Computed values

formula  space group  system  method  remark  result
MnCoO4  C2/m, no. 12  two-dimensional crystal, 3 layers thick  optB86b-vdW  doubtful  magnetic moment 0.33 μB/atom
CaLa6Te8  I4/mmm, no. 139  neutral Ca self-interstitial (Ca_i), simulation box of 30 atoms  r²SCAN+SOC  -  density of states within about 0.4 eV of the Fermi level 0.526 states/eV per atom